Computed values

| Compound | Symmetry | Case | Method | Surface energy [J/m2] |
|---|---|---|---|---|
| orthorhombic ZrRhZn | No. 63 | (001) slab | r2SCAN | 1.78 |